DFT results

Formula  Symmetry  System  Theory  Remark  E_sol(Ir) vs. bulk Ir [eV]
Ta2AlC  P63/mmc  interstitial Ir  optB86b-vdW on r2SCAN geometries  not checked against measurements  0.53